DFT results

crystal  space group  system  theory  remark  substitution energy [eV]
PdNi2S4  I4_1/amd  zinc dopant on a nickel site, 1 out of 8  optB88-vdW  doubtful: it includes the strain energy of another functional's geometry  0.47
ScAlO3 perovskite  -  phosphorus dopant on an aluminum site, 1 out of 8  r2SCAN+rVV10  -  7.58